LiNbI2Br4 (space group P1, no. 1) / HSEsol / calculated band gap: 1.66 eV